CaCuMnGe2 (I-4m2, no. 119); HSE06; theoretical band gap 0.00 eV
RuPdGa2 (Fm-3m, no. 225); HSE06; theoretical band gap 0.00 eV
FrAu2CuSe2 (C2/m); HISS; theoretical band gap 2.32 eV
AlB2-type ZrB2, under +4.5% shear between [11-20] and [1-100]; TPSS; theoretical band gap 0.00 eV
Hf2InC MAX phase (P6_3/mmc, no. 194); HISS; theoretical band gap 0.00 eV; vs measured: band gap 0 eV (211 MAX phase, a metal, no gap)
GePTe3 (R-3), -1.5% biaxial strain in the (0001) plane; r2SCAN+D3(BJ) (remark: doubtful: it relaxed to a cell whose proportions differ from the given one's by over 8%); theoretical band gap 0.64 eV
Sn2GeSiO8 (Imm2, no. 44); PBE0; theoretical band gap 4.30 eV
CdZnTe2 (I-42d, no. 122); HSE06; theoretical band gap 1.82 eV
Mg3TaN3 (Cmcm, no. 63); optB88-vdW (remark: doubtful: the gap is so narrow that the bands may be crossed or inverted); theoretical band gap 0.06 eV
InGa2Sb2P (Cmc2_1, no. 36); HSE06; theoretical band gap 0.45 eV
CaCu2SiS4 (I-42m); r2SCAN; theoretical band gap 2.11 eV
Hf2TiS6 (P-3m1, no. 164); HSE06+D3; theoretical band gap 1.30 eV
NaAl2S3I (Cm, no. 8), biaxially strained by -2.25% in the (001) plane, cell otherwise fixed; HSE06; theoretical band gap 3.45 eV
KNa2PO3S (Cm, no. 8), biaxially strained by -1% in the (001) plane; HSE06; theoretical band gap 5.48 eV
Sr2GeO4 (Ama2); PBE0; theoretical band gap 5.69 eV
cubic perovskite CsCaBr3 (Pm-3m), -0.5% uniaxial strain along [001]; PBE0; theoretical band gap 6.41 eV